Simulation summary

When the (010) surface of orthorhombic dicadmium stannate (14.9 Å thick) is calculated with PBE+D3 (remark: doubtful: it includes the strain energy of another functional's geometry), the γ_surf is 1.25 J m⁻².